{"compound": "tetragonal CsInTe₂", "space_group": "I4̄m2", "system": "carriers: both", "method": "HSE06", "effective mass m* of electrons along the axis of smallest mass from the HSE06 hybrid functional [mₑ]": 0.18, "HSE06 electron effective mass along the heaviest direction [mₑ]": 0.19, "assured HSE06 electron DOS effective mass [mₑ]": 0.18, "n-type Fermi surface complexity factor Nv*K* from HSE06": 0.9, "assured electron Fermi-surface complexity factor Nv*K* at the HSE06 level": 0.9, "HSE06 minimum direct CB1–CB2 splitting near the CBM [eV]": 1.35}
{"compound": "MgCdZn2Te4", "space_group": "Cm", "system": "carriers: both", "method": "HSE06", "effective mass m* of electrons along the axis of smallest mass from the HSE06 hybrid functional [mₑ]": 0.13, "HSE06 electron effective mass along the heaviest direction [mₑ]": 0.17, "assured HSE06 electron DOS effective mass [mₑ]": 0.13, "n-type Fermi surface complexity factor Nv*K* from HSE06": 0.9, "assured electron Fermi-surface complexity factor Nv*K* at the HSE06 level": 0.9, "HSE06 minimum direct CB1–CB2 splitting near the CBM [eV]": 1.02}
{"compound": "orthorhombic GeSe (germanium(II) selenide)", "space_group": "Pbam", "system": "carriers: electrons", "method": "HSE06", "effective mass m* of electrons along the axis of smallest mass from the HSE06 hybrid functional [mₑ]": 0.14, "HSE06 electron effective mass along the heaviest direction [mₑ]": 1.19, "assured HSE06 electron DOS effective mass [mₑ]": 0.62, "n-type Fermi surface complexity factor Nv*K* from HSE06": 4, "assured electron Fermi-surface complexity factor Nv*K* at the HSE06 level": 4, "HSE06 minimum direct CB1–CB2 splitting near the CBM [eV]": 0.06}
{"compound": "tetragonal In₂GeSe", "space_group": "I4̄2d", "system": "carriers: electrons", "method": "HSE06", "effective mass m* of electrons along the axis of smallest mass from the HSE06 hybrid functional [mₑ]": 0.03, "HSE06 electron effective mass along the heaviest direction [mₑ]": 0.03, "assured HSE06 electron DOS effective mass [mₑ]": 0.03, "n-type Fermi surface complexity factor Nv*K* from HSE06": 0.8, "assured electron Fermi-surface complexity factor Nv*K* at the HSE06 level": 0.8, "HSE06 minimum direct CB1–CB2 splitting near the CBM [eV]": 1.66}
{"compound": "stibnite diantimony trisulfide", "system": "carriers: electrons", "method": "HSE06", "effective mass m* of electrons along the axis of smallest mass from the HSE06 hybrid functional [mₑ]": 0.20, "HSE06 electron effective mass along the heaviest direction [mₑ]": 2.78, "assured HSE06 electron DOS effective mass [mₑ]": 1.29, "n-type Fermi surface complexity factor Nv*K* from HSE06": 4.4, "assured electron Fermi-surface complexity factor Nv*K* at the HSE06 level": 4.4, "HSE06 minimum direct CB1–CB2 splitting near the CBM [eV]": 0.00}
{"compound": "rhombohedral LuZn₂AuTe₄", "space_group": "R3m", "system": "carriers: electrons", "method": "HSE06", "effective mass m* of electrons along the axis of smallest mass from the HSE06 hybrid functional [mₑ]": 0.38, "HSE06 electron effective mass along the heaviest direction [mₑ]": 4.28, "HSE06 minimum direct CB1–CB2 splitting near the CBM [eV]": 0.48, "minimum direct CB1–CB2 splitting near the CBM (HSE06, up to 5 eV) [eV]": 0.48, "limited density-of-states mass md for electrons with the HSE06 hybrid functional [mₑ]": 1.71}
{"compound": "orthorhombic Ag₂MgTe₂", "space_group": "Fdd2", "system": "carriers: both", "method": "HSE06", "effective mass m* of electrons along the axis of smallest mass from the HSE06 hybrid functional [mₑ]": 0.13, "HSE06 electron effective mass along the heaviest direction [mₑ]": 0.13, "assured HSE06 electron DOS effective mass [mₑ]": 0.12, "n-type Fermi surface complexity factor Nv*K* from HSE06": 0.9, "assured electron Fermi-surface complexity factor Nv*K* at the HSE06 level": 0.9, "HSE06 minimum direct CB1–CB2 splitting near the CBM [eV]": 0.31}
{"compound": "CdGaF5", "space_group": "C2/c", "system": "carriers: electrons", "method": "HSE06", "effective mass m* of electrons along the axis of smallest mass from the HSE06 hybrid functional [mₑ]": 0.45, "HSE06 electron effective mass along the heaviest direction [mₑ]": 0.47, "assured HSE06 electron DOS effective mass [mₑ]": 0.46, "n-type Fermi surface complexity factor Nv*K* from HSE06": 1, "assured electron Fermi-surface complexity factor Nv*K* at the HSE06 level": 1, "minimum direct CB1–CB2 splitting near the CBM (HSE06, up to 5 eV) [eV]": 3.31}